the reaction Al(CH3CH(CH3)O)(CH3)2* → Al(CH3CH(CH3)O)(CH3)* + CH3* on Al-terminated γ-TiAl(110) by harmonic transition-state theory on optB88-vdW//rev-vdW-DF2 (remark: the same calculation in rev-vdW-DF2 missed its lab check on barriers) → log10 of the forward rate constant in s⁻¹ (200 °C) 12.6, log10 of the forward rate constant in s⁻¹ (300 °C) 12.6, log10 of the forward rate constant in s⁻¹ (400 °C) 12.6, log10 of the backward rate constant in s⁻¹ (300 °C, per site at unit coverages) 11.4, log10 of the reaction probability per collision from the gas (300 °C) 0.0